DFT results

According to r2SCAN+rVV10, a Sb atom (in C4H9O2Sb; bonded to 2 O, and to O of the surface) of the adsorbed product of the step O-Sb(OEt)2* + H → O-Sb(OEt)(OCHMe)* + H2 (earlier: Sb(OEt)3 binds at O-H and loses OEt as EtOH) on α-cristobalite SiO2(101) with 4.9 single silanols per nm² (coverage 0.61 per nm²) (remark: the product may have lower forms) has a shortest bond length Sb-O of 1.97 Å, a longest bond length Sb-O of 1.98 Å, a bond length Sb-O (to the surface) of 1.95 Å and a height above the adsorbate-free surface's top heavy atom of 1.4 Å.